Simulation summary

Mn$_2$SiO$_6$ (Pnnm) by HSE06 -> formation energy -2.0 eV atom⁻¹
Ni$_2$HfN (P4/nmm) by r²SCAN -> formation energy -0.5 eV atom⁻¹
VMo2Ge2 (P4/mbm) by r²SCAN -> formation energy 0.0 eV atom⁻¹
GaGeSb (Pmma) by r2SCAN+rVV10 -> formation energy 0.0 eV atom⁻¹
BiLiO$_2$ (Cc) by optB86b-vdW -> formation energy -1.6 eV atom⁻¹
AlLiH$_4$ (P2$_1$2$_1$2) by r²SCAN -> formation energy -0.2 eV atom⁻¹; vs experimental value: AlLiH4 (P21/c): formation enthalpy -116.3 kJ/mol (298.15 K)
MgCN$_2$ (Pnnm) by r2SCAN+rVV10 -> formation energy -0.7 eV atom⁻¹; vs experimental value: MgCN2 (R-3m): formation enthalpy -60.3 kcal/mol (298 K)
FeIn2SiSe6 (P21212) by r2SCAN+rVV10 -> formation energy -0.5 eV atom⁻¹
Nb$_4$TiTe$_8$ (P6$_3$/mmc) by r2SCAN+rVV10 -> formation energy -0.6 eV atom⁻¹
AgSn2Bi3 (P3m1) by r2SCAN+rVV10 -> formation energy 0.0 eV atom⁻¹
RbVF3 (Pm-3m) by r2SCAN+U -> formation energy -3.1 eV atom⁻¹
NbFeO$_2$F$_4$ (P3m1) by r2SCAN+U+rVV10 -> formation energy -2.8 eV atom⁻¹
Sn$_3$S$_5$ (P6$_3$/mmc) by r2SCAN+rVV10 -> formation energy -0.2 eV atom⁻¹
CuLa$_2$SrO$_5$ (P4/mbm) by r²SCAN -> formation energy -2.8 eV atom⁻¹
SnInNaO$_4$ (P2$_1$/c) by HSE06 -> formation energy -1.7 eV atom⁻¹
TeSeO$_4$ (Ima2) by r²SCAN -> formation energy -0.9 eV atom⁻¹
MnLuC (P4$_2$/mmc) by GGA-PBEsol -> formation energy -0.2 eV atom⁻¹
Ti2Mo3Al5 (C2/m) by r²SCAN -> formation energy -0.3 eV atom⁻¹
SnGa$_2$O$_3$ (P$\bar{3}$m1) by r2SCAN+rVV10 -> formation energy -1.4 eV atom⁻¹
SiTe3 (P21/c) by r2SCAN+rVV10 -> formation energy 0.0 eV atom⁻¹
MgVBe2 (Pmm2) by r²SCAN -> formation energy -0.1 eV atom⁻¹
RhSr$_3$O$_5$ (P$\bar{1}$) by r²SCAN -> formation energy -2.4 eV atom⁻¹
Ti$_4$RhN$_3$ (P6$_3$/mmc) by r²SCAN -> formation energy -1.6 eV atom⁻¹
RuMn$_3$H (P4/mmm) by r²SCAN -> formation energy 0.0 eV atom⁻¹